Within r²SCAN, NaCuF4 (space group #14) is found to have a share of F p in the valence edge of 77 %.
Within r²SCAN, CsCuF5 (space group #71) is found to have a share of F p in the valence edge of 70 %.